DFT results

ωB97M-V//ωB97X-D3(BJ) gives the gas-phase dissociation MoCpCl2 → MoCl2 + Cp (remark: not checked against measurements) a bond dissociation energy at 0 K of 3.79 eV. B2GP-PLYP-D3(BJ)//ωB97X-D3(BJ) predicts that the gas-phase dissociation RhCp(CO)(N2) → RhCp(CO) + N2 (remark: not checked against measurements; a ground state's spin is unsure) has a bond dissociation energy at 0 K of 1.21 eV. PBE0-D3(BJ)//ωB97X-D3(BJ) predicts that gas-phase CrO₂(OH)₂ fragmenting into CrO(OH)₂ and atomic oxygen (remark: not checked against measurements; the double hybrid and the other functionals disagree) has a bond dissociation energy at 0 K of 4.00 eV. r2SCAN-D4//ωB97X-D3(BJ) predicts that the gas-phase dissociation TeHMe → TeMe + H (remark: not checked against measurements) has a bond dissociation energy at 0 K of 2.64 eV. ωB97M-V//ωB97X-D3(BJ) predicts that the gas-phase dissociation InBr3(thf) → InBr2(thf) + Br (thf: tetrahydrofuran) (remark: not checked against measurements) has a bond dissociation energy at 0 K of 3.39 eV. CCSD(T)//ωB97X-D3(BJ) gives the reaction V(SH)₄(g) → V(SH)₃(g) + SH(g) (remark: not checked against measurements; some of this molecule's thresholds have a large triples correction) a bond dissociation energy at 0 K of 2.85 eV. ωB97M-V//ωB97X-D3(BJ) predicts that gas-phase WCl₄Br fragmenting into WCl₃Br and atomic chlorine (remark: not checked against measurements) has a bond dissociation energy at 0 K of 2.63 eV. PBE0-D3(BJ)//ωB97X-D3(BJ) predicts that the gas-phase dissociation GaMe(dmae) → Ga(dmae) + CH3 (dmae: 2-dimethylaminoethoxo) (remark: not checked against measurements) has a bond dissociation energy at 0 K of 1.10 eV.